DFT results

crystal, space group, theory, C44 [GPa], C55 [GPa], C66 [GPa], C15 [GPa], C25 [GPa], C35 [GPa]
La₄Y₅Sc₂, C2/m, r2SCAN, 24.8, 13.5, 16.2, -4.8, -5.2, 12.8